GaHg<sub>2</sub>AgTe<sub>4</sub> (I-42m, No. 121) was studied in r2SCAN+rVV10, where its shear modulus equals 15 GPa and its Young's modulus equals 41 GPa.